First-principles data

crystal; case; functional; remark; result
Cu (111), bare; "reaction [C4H9S]* + CoCp(CO)2 → [C4H9S]Co(C5H5)(CO)* + CO (CoCp(CO)2 = dicarbonyl(cyclopentadienyl)cobalt) at a full inhibitor layer of butanethiol (bound by BuSH → C4H9S* + ½ H2; 6.1 per nm²), less one molecule per cell,, 1.48 nm² cell, gas at 10 Pa"; transition-state theory on optB88-vdW//r2SCAN+rVV10; "not checked against measurements; the top may be a constrained point on the way into the layer; with estimated vibrations"; "Arrhenius Ea of the reaction from the adsorbed state at 250 °C 2.16 eV; log10 of the rate constant from the adsorbed state in s⁻¹ at 250 °C -8.3; log10 of the reverse rate constant in s⁻¹ at 250 °C 10.8; base-10 logarithm of the reactive sticking coefficient, 250 °C -20.3"
amorphous Si3N4 film surface with NH2 and NH site densities of 4.3 and 4.3 nm⁻², respectively; "reaction [C2H4S2]H* + Hf(NMe2)4 → [C2H4S2]Hf(NMe2)3* + HNMe2 (Hf(NMe2)4 = tetrakis(dimethylamido)hafnium) at a full inhibitor layer of 1,2-ethanedithiol (bound by ethanedithiol + NH2* → C2H5S2* + NH3; 3.4 per nm²), 1.16 nm² cell, gas at 10 Pa"; transition-state theory on r2SCAN+rVV10; "not checked against measurements; its edge-sharing tetrahedra may be unusually reactive; one patch of a glass that a learned potential made; the reference layer relaxed to a lower form; the slab has a lower form; the top may be a constrained point on the way into the layer; with estimated vibrations"; "Arrhenius Ea of the reaction from the adsorbed state at 250 °C 0.19 eV; log10(A / s⁻¹) for the reaction from the adsorbed state at 250 °C 13.1; log10 of the rate constant from the adsorbed state in s⁻¹ at 250 °C 11.3; log10 of the reverse rate constant in s⁻¹ at 250 °C 5.4; base-10 logarithm of the reactive sticking coefficient, 250 °C -1.1"
amorphous HfO2 film surface with an areal OH density of 6.7/nm²; "reaction O-H* + Hf(NO3)4 → O-Hf(NO3)3* + HNO3 at a full inhibitor layer of butanethiol (bound by BuSH + OH* → C4H9S* + H2O; 3.3 per nm²), less one molecule per cell,, 1.19 nm² cell, gas at 10 Pa"; transition-state theory on optB88-vdW//r2SCAN+rVV10; "not checked against measurements; a higher saddle may lie on the way; an unconfirmed saddle; one patch of a glass that a learned potential made; with estimated vibrations"; "Arrhenius Ea of the reaction from the adsorbed state at 250 °C 0.44 eV; log10 of the rate constant from the adsorbed state in s⁻¹ at 250 °C 8.9; base-10 logarithm of the reactive sticking coefficient, 250 °C 0.0"
amorphous SiO2 with 4.1 OH per nm²; reaction O-H* + SiHCl3 → O-SiHCl2* + HCl, 1.45 nm² cell, gas at 10 Pa; transition-state theory on ωB97M-V//r2SCAN+rVV10; "r2SCAN+rVV10 missed its lab check on sticking probabilities; a lower path may exist; one patch of a glass that a learned potential made; the adsorbed and transition states count from slightly different forms of the surface; the reference surface relaxed to a lower form; the slab has a lower form"; Arrhenius Ea of the reaction from the adsorbed state at 250 °C 0.89 eV
W (110), bare; "reaction AlEt3 → AlEt2* + Et* (AlEt3 = triethylaluminium) at a full inhibitor layer of aniline (bound by aniline → C6H6N* + ½ H2; 2.7 per nm²), less one molecule per cell,, 1.48 nm² cell, gas at 10 Pa"; transition-state theory on optB88-vdW//r2SCAN+rVV10; "not checked against measurements; with estimated vibrations"; "Arrhenius Ea of the reaction from the adsorbed state at 250 °C 0.38 eV; log10 of the rate constant from the adsorbed state in s⁻¹ at 250 °C 9.4; log10 of the reverse rate constant in s⁻¹ at 250 °C 7.5; log10(forward TOF / s⁻¹) at 250 °C, without the back reaction 4.3"
TiN(111), with a full layer of NH in the places of the next N; reaction Ru(tmm)(CO)3 → Ru(tmm)(CO)2* + CO (Ru(tmm)(CO)3 = tricarbonyl(trimethylenemethane)ruthenium), 0.93 nm² cell, gas at 10 Pa; transition-state theory on optB88-vdW//r2SCAN+rVV10; r2SCAN+rVV10 missed its lab check on sticking probabilities; "Arrhenius Ea of the reaction from the adsorbed state at 250 °C 1.52 eV; log10 of the rate constant from the adsorbed state in s⁻¹ at 250 °C -0.5; base-10 logarithm of the reactive sticking coefficient, 250 °C -12.9"
bare Ru(0001); "reaction Ru(EtCp)2 → C14H17Ru* + H* (by C-H scission; Ru(EtCp)2 = bis(ethylcyclopentadienyl)ruthenium) at a full inhibitor layer of butyl(dimethylamino)dimethylsilane (bound by SiMe2(nBu)(NMe2) → SiC8H20N* + ½ H2; 1.9 per nm²), less one molecule per cell,, 1.57 nm² cell, gas at 10 Pa"; transition-state theory on r2SCAN+rVV10; "not checked against measurements; an unconfirmed saddle; the inhibitors move aside, over an unknown barrier; with estimated vibrations"; "Arrhenius Ea of the reaction from the adsorbed state at 250 °C 0.77 eV; log10(A / s⁻¹) for the reaction from the adsorbed state at 250 °C 13.1; log10 of the rate constant from the adsorbed state in s⁻¹ at 250 °C 5.7; log10 of the reverse rate constant in s⁻¹ at 250 °C -12.4; base-10 logarithm of the reactive sticking coefficient, 250 °C -1.3"
bare c-TaN(100) (distorted); "reaction MoO2Cl2 → MoOCl2* + O* at a full inhibitor layer of pyridine (bound by pyridine → C5H4N* + ½ H2; 5.2 per nm²), 1.54 nm² cell, gas at 10 Pa"; transition-state theory on optB88-vdW//r2SCAN+rVV10; "not checked against measurements; the adsorbed precursor is ionized, so this holds only at about one per cell; the ideal slab's distortion is peculiar to this cell; the reference layer relaxed to a lower form; with estimated vibrations"; "Arrhenius Ea of the reaction from the adsorbed state at 400 °C 1.77 eV; log10 of the rate constant from the adsorbed state in s⁻¹ at 400 °C -3.4; log10(forward TOF / s⁻¹) at 400 °C, without the back reaction -7.6"